Simulation summary

| Formula | Symmetry | Case | Functional | A_iso(¹³C) [MHz] | ¹³C anisotropic hyperfine parameter b (A∥ = a + 2b) [MHz] | Spin-up minus spin-down electron count in the atom's Voronoi cell [electrons] | s contribution to the site's PAW-sphere spin magnetisation [electrons] | l = 1 component of the spin population in the atom's PAW sphere [electrons] |
|---|---|---|---|---|---|---|---|---|
| 4H-silicon carbide | P6₃mc | P_Si-Cᵢ associate, 4H polytype, charge +1, spin 1, on the hexagonal site of Si, about Cs symmetry, nucleus: C with 1 C at 1.36 Å, 1 P at 1.70 Å and 1 Si at 1.82 Å, part of the defect, 1.36 Å from the atom with the most spin | HSE | 20.7 | 24.4 | 0.609 | 0.016 | 0.301 |